Calculated properties

| crystal | space group | system | method | remark | result |
|---|---|---|---|---|---|
| NiSiS | Pca2₁ | - | PBEsol | - | formation energy per atom -0.54 eV per atom |
| WInO4 | P-3m1 | -1% biaxial strain in the (10-10) plane | r2SCAN | doubtful | harmonic mean of the directional hole effective masses 3.203 m_e |